{"compound": "CuCd₂GaSe₄", "space_group": "I4̄, #82", "system": "keeping the CuCd₂GaS₄ lattice", "method": "HSE06 hybrid DFT", "remark": "without LO-TO splitting", "highest zone-center phonon frequency [cm⁻¹]": 302}